Computed values

Formula  Symmetry  System  Theory  Remark  Result
LBGO (LaGeBO5)  P31  Al-for-Ge substitution (Al_Ge)  HSE06  further charges may be stable  (0/+1) level relative to the valence band maximum 0.56 eV; (0/+1) level's depth below the conduction band minimum 5.53 eV; (-1/0) level relative to the valence band maximum 0.75 eV; (-1/0) level's depth below the conduction band minimum 5.35 eV
Ba3Sr3Sb2N2  P63/mmc  O-for-N substitution (O_N)  r2SCAN+rVV10 with HSE06 band edges  -  (0/+1) level relative to the valence band maximum 1.34 eV; (0/+1) level's depth below the conduction band minimum 0.01 eV
HgCd2S3 (mercury cadmium sulfide)  Cmc21  S-on-Cd antisite defect (S_Cd)  r2SCAN+rVV10 with HSE06 band edges  further charges may be stable  (+1/+2) level relative to the valence band maximum 0.34 eV; (+1/+2) level's depth below the conduction band minimum 1.27 eV; (0/+1) level relative to the valence band maximum 0.69 eV; (0/+1) level's depth below the conduction band minimum 0.92 eV
Ga7BN8  Cm  B-on-N antisite defect (B_N), site 4b at 0.08 0.28 0.53  DD-RSH-CAM  -  (-1/+2) level relative to the valence band maximum 2.28 eV; (-1/+2) level's depth below the conduction band minimum 1.57 eV; (-2/-1) level relative to the valence band maximum 3.23 eV; (-2/-1) level's depth below the conduction band minimum 0.62 eV
HgCd3Te4  P-4m2  Te vacancy, site 2g at 0 0.5 0.13  r2SCAN+rVV10 with HSE06 band edges  -  (0/+2) level relative to the valence band maximum 0.36 eV; (0/+2) level's depth below the conduction band minimum 0.75 eV
La3AgSiS7  P63  S vacancy, site 6c at 0.12 0.59 0.77  r2SCAN with HSE06 band edges  further charges may be stable  (0/+2) level relative to the valence band maximum 1.57 eV; (0/+2) level's depth below the conduction band minimum 1.23 eV
RbDyO2 (rubidium dysprosium oxide)  R-3m  C-for-O substitution (C_O)  r2SCAN with HSE06 band edges  further charges may be stable; 4f levels left out  (0/+4) level relative to the valence band maximum 2.22 eV; (0/+4) level's depth below the conduction band minimum 2.86 eV; (-1/0) level relative to the valence band maximum 3.43 eV; (-1/0) level's depth below the conduction band minimum 1.65 eV; (-2/-1) level relative to the valence band maximum 4.13 eV; (-2/-1) level's depth below the conduction band minimum 0.94 eV
Ba2ZnBi2 intermetallic  Ibam  H at an interstitial site (H_i)  HSE06  further charges may be stable  (-1/+1) level relative to the valence band maximum 0.07 eV; (-1/+1) level's depth below the conduction band minimum 0.48 eV
alpha-quartz GeO2  P3121  F on O's site next to Y on Ge's site  HSE06  the host may rearrange around F_O–Y_Ge(+2)  (+1/+2) level relative to the valence band maximum 0.59 eV; (+1/+2) level's depth below the conduction band minimum 4.88 eV
spinel CdSc2Se4  -  Sm-for-Cd substitution (Sm_Cd)  HSE06  4f levels left out  (0/+1) level relative to the valence band maximum 1.34 eV; (0/+1) level's depth below the conduction band minimum 0.01 eV
Bi2WO4(TeO3)2  C2/c  W vacancy (V_W)  r2SCAN+rVV10 with HSE06 band edges  -  (-2/+1) level relative to the valence band maximum 1.34 eV; (-2/+1) level's depth below the conduction band minimum 2.56 eV; (-6/-2) level relative to the valence band maximum 1.81 eV; (-6/-2) level's depth below the conduction band minimum 2.09 eV
Rb2Bi2(SeO3)3F2  Cm  Sn-for-Bi substitution (Sn_Bi), site 2a at 0.71 0 0.18  HSE06  -  (-1/+1) level relative to the valence band maximum 2.57 eV; (-1/+1) level's depth below the conduction band minimum 1.96 eV
Ca3Ge4  P63/m  As on Ge's site, site 12i at 0.09 0.35 0.1  HSE06  -  (0/+1) level relative to the valence band maximum 0.68 eV; (0/+1) level's depth below the conduction band minimum 0.01 eV
4H-carborundum  -  Ge-for-Si substitution paired with a Sc-for-Si substitution (Ge_Si–Sc_Si)  HSE06  at or just beyond a band edge in HSE06  (0/+1) level relative to the valence band maximum -0.01 eV; (0/+1) level's depth below the conduction band minimum 3.15 eV
Na3AgO2  Ibam  Mg on Na's site, site 4a at 0 0 0.25  HSE06  -  (0/+1) level relative to the valence band maximum 2.08 eV; (0/+1) level's depth below the conduction band minimum 0.20 eV
cubic yttrium(III) oxide  -  Zr-for-Y substitution (Zr_Y)  HSE06  -  (0/+1) level relative to the valence band maximum 5.12 eV; (0/+1) level's depth below the conduction band minimum 0.54 eV; (-1/0) level relative to the valence band maximum 5.32 eV; (-1/0) level's depth below the conduction band minimum 0.34 eV
luzonite-type InGa3P4  -  Ni-for-Ga substitution (Ni_Ga)  r2SCAN with HSE06 band edges  -  (-1/0) level relative to the valence band maximum 0.49 eV; (-1/0) level's depth below the conduction band minimum 1.55 eV; (-2/-1) level relative to the valence band maximum 1.51 eV; (-2/-1) level's depth below the conduction band minimum 0.53 eV
wurtzite boron nitride  -  interstitial N (N_i)  r2SCAN with HSE06 band edges  -  (0/+1) level relative to the valence band maximum 1.47 eV; (0/+1) level's depth below the conduction band minimum 5.06 eV; (-1/0) level relative to the valence band maximum 3.00 eV; (-1/0) level's depth below the conduction band minimum 3.53 eV
Mg3HgSe4 (magnesium mercury selenide)  P-43m  Li-for-Mg substitution (Li_Mg)  HSE06  -  (-1/+1) level relative to the valence band maximum 0.70 eV; (-1/+1) level's depth below the conduction band minimum 1.63 eV
In2TeSe4  I4/m  Br-for-Se substitution (Br_Se)  DD-RSH-CAM  -  (-1/+1) level relative to the valence band maximum 1.53 eV; (-1/+1) level's depth below the conduction band minimum 0.66 eV
BiRhSe (bismuth rhodium selenide)  P213  Sb-for-Se substitution (Sb_Se)  r2SCAN with HSE06 band edges  -  (-1/0) level relative to the valence band maximum 0.00 eV; (-1/0) level's depth below the conduction band minimum 0.70 eV
HfZrO4  Pc  F on O's site next to Si on Hf's site, an ordered alloy  r2SCAN  some electrons of F_O–Si_Hf(-2) may be the host's own; some electrons of F_O–Si_Hf(-3) may be the host's own  (-3/-2) level relative to the valence band maximum 4.58 eV
YF3  P63/m  S on F's site  r2SCAN with HSE06 band edges  further charges may be stable  (+2/+3) level relative to the valence band maximum 2.66 eV; (+2/+3) level's depth below the conduction band minimum 7.77 eV; (+1/+2) level relative to the valence band maximum 3.23 eV; (+1/+2) level's depth below the conduction band minimum 7.20 eV; (0/+1) level relative to the valence band maximum 4.10 eV; (0/+1) level's depth below the conduction band minimum 6.33 eV
zinc orthosilicate-III  Pnma  O vacancy (V_O), site 4c at 0.39 0.25 0.86  DD-RSH-CAM  further charges may be stable  (0/+2) level relative to the valence band maximum 3.98 eV; (0/+2) level's depth below the conduction band minimum 3.07 eV